Calculated properties

When cubic CeAgCd2 (Fm-3m, no. 225) is calculated with r2SCAN meta-GGA, the nearest neighbours (Ag–Cd) is 3.12 Å and the nearest neighbours (Ce–Cd) is 3.12 Å.

When orthorhombic NiZnGa2 (Cmcm, no. 63) is calculated with r2SCAN meta-GGA, the nearest neighbours (Ni–Ga) is 2.45 Å and the nearest neighbours (Ni–Zn) is 2.52 Å.

When triclinic Pr2Mo4O15 (P-1, no. 2) is calculated with r2SCAN meta-GGA, the nearest neighbours (Mo–O) is 1.68 Å and the nearest neighbours (Pr–O) is 2.39 Å.

We ran r2SCAN+U+rVV10 on trigonal HgNi2I6 (P-31m, no. 162) and found that its nearest neighbours (Ni–I) is 2.78 Å and its nearest neighbours (Hg–I) is 2.98 Å.

We ran r2SCAN meta-GGA on cubic Tl4HgU3O12 (Im-3m, no. 229) and found that its nearest neighbours (U–O) is 1.95 Å, its nearest neighbours (Hg–O) is 2.39 Å and its nearest neighbours (Tl–O) is 3.07 Å.

When Fe2Ge3 (P-4c2) is calculated with r2SCAN meta-GGA, the nearest neighbours (Fe–Ge) is 2.32 Å.

We ran r2SCAN+rVV10 on rhombohedral Y3In3TiTe8 (R-3m, no. 166) and found that its nearest neighbours (Ti–Te) is 2.86 Å, its nearest neighbours (Y–Te) is 3.05 Å and its nearest neighbours (In–Te) is 3.26 Å.

When monoclinic YIrSi (P21/c, no. 14) is calculated with r2SCAN meta-GGA, the nearest neighbours (Ir–Si) is 2.34 Å and the nearest neighbours (Y–Ir) is 2.97 Å.